DFT results

[B2GP-PLYP-D3(BJ)//ωB97X-D3(BJ)] the gas-phase dissociative ionization e⁻ + TiF2(OH)2 → TiF(OH)2 + F⁺ + 2 e⁻ (remark: not checked against measurements): thermochemical threshold at 0 K = 23.12 eV
[PBE0-D3(BJ)//ωB97X-D3(BJ)] the gas-phase dissociative ionization e⁻ + Hf(SH)4 → Hf(SH)3 + SH⁺ + 2 e⁻ (remark: not checked against measurements): thermochemical threshold at 0 K = 14.46 eV
[ωB97M-V//ωB97X-D3(BJ)] gas-phase dissociative electron attachment e⁻ + SnMe3(GeH3) → SnMe3⁻ + GeH3 (remark: not checked against measurements): thermochemical threshold at 0 K = 1.20 eV
[r2SCAN-D4//ωB97X-D3(BJ)] Bi⁺ + NH2⁻ ion-pair channel in electron collisions with gas-phase Bi(NH2) (remark: not checked against measurements; an atom's spin-orbit lowering may be too small): thermochemical threshold at 0 K = 8.91 eV
[r2SCAN-D4//ωB97X-D3(BJ)] the gas-phase dissociative electron attachment e⁻ + RuOF3 → RuF3⁻ + O (remark: not checked against measurements): thermochemical threshold at 0 K = 1.79 eV
[r2SCAN-D4//ωB97X-D3(BJ)] dissociative (e,2e) ionization of gas-phase Au(NH3) to Au⁺ and neutral NH3 (remark: not checked against measurements): thermochemical threshold at 0 K = 10.32 eV
[B2GP-PLYP-D3(BJ)//ωB97X-D3(BJ)] gas-phase ion-pair dissociation e⁻ + NH2Cl → NH2⁺ + Cl⁻ + e⁻ (remark: not checked against measurements): thermochemical threshold at 0 K = 10.01 eV
[B2GP-PLYP-D3(BJ)//ωB97X-D3(BJ)] gas-phase dissociative electron attachment e⁻ + GeMe3(OiPr) → GeMe3⁻ + OiPr (remark: not checked against measurements): thermochemical threshold at 0 K = 2.99 eV